DFT results

* tetragonal Ca2SiB2O7 in P-421m, no. 113, substitutional aluminum on the silicon site (Al_Si): r2SCAN with HSE06 band edges (remark: further charges may be stable) ZPL energy for electron capture by the 0 charge state 6.41 eV, Franck-Condon shift dFC for capture of an electron by a center of charge 0 1.32 eV, ⟨ħω⟩ (e⁻ capture, initial q = 0) 90 meV, lower-bound Huang-Rhys factor for capture of an electron by the defect with charge 0 14.7, classical barrier for electron capture by multiphonon emission at a center of charge 0 4.90 eV, emission peak energy for radiative electron capture in charge state 0 5.09 eV
* HgCd2O3 in R-3m: r2SCAN with HSE06 band edges p-type limit of EF − EV 0.51 eV, n-type doping limit (E_CBM − EF) -1.42 eV
* tetragonal cesium zinc hydride Cs3ZnH5 in I4/mcm, no. 140, substitutional aluminum on the zinc site (Al_Zn), in equilibrium with the phases into which the crystal would decompose: r2SCAN with HSE06 band edges (remark: further charges may be stable) midgap formation energy -0.16 eV
* cubic Sr-Al compound Sr8Al7 (100) in P213, no. 198, terminated by Sr over Sr and 2 Sr: DFT-r2SCAN isotropic part of the surface stress tensor (positive for tension) 0.4 N/m
* trigonal InSBr (indium sulfide bromide) in P3m1, no. 156: r2SCAN+rVV10 monolayer strain on release from the crystal 0.0 %, interlayer distance in the bulk crystal 6.15 Å, closest atomic contact between neighboring layers 3.82 Å
* monoclinic Y-Ir-Ga compound Y3IrGa3 (20-1) in C2/m, no. 12, terminated by Y over Y and Ga: DFT-r2SCAN specific surface energy 0.95 J/m2
* cubic Ge (germanium) in Fd-3m, no. 227, K_i diffusion, diamond-cubic, q=+1: DFT-HSE06 Em (3D) 1.41 eV
* monoclinic lutetium ruthenium oxide LuRu3O9 (001) in P21/m, no. 11, terminated by half a layer of Ru over O, from the bulk band edges: DFT-HSE06 electron affinity χ 6.28 eV
* chalcostibite CuSbS2 in Pnma, (010) surface, ending in CuSbS2 over CuSbS2, from the bulk band edges: DFT-HSE06 electron affinity χ 3.95 eV; vs observed: CuSbS2 (Pnma): electron affinity 3.43 eV (XPS)
* Pb4Zr3TiO12 in P1, N on O's site, site 1a at 0.03 0.38 0.02, in the growth that favours it most: r2SCAN with HSE06 band edges (remark: further charges may be stable) midgap formation energy 2.57 eV
* orthorhombic copper nickel sulfide CuNiS2 (001) in Cmc21, no. 36, terminated by half a layer of S over Ni and, on the other side, terminated by half a layer of S over S and Cu: DFT-r2SCAN surface energy γ̄ (mean of top and bottom surfaces) 0.69 J/m2, mean tensile surface stress τ (in-plane average) 0.6 N/m
* monoclinic Hf2SbSe6 in C2/m, no. 12: r2SCAN+rVV10 layer exfoliation energy 16.9 meV/Å², E_exfol/atom 71 meV/atom, exfoliation energy relative to a lower-energy bulk stacking 18.5 meV/Å², N(EF) of the monolayer 0.19 per eV per atom, monolayer work function 5.76 eV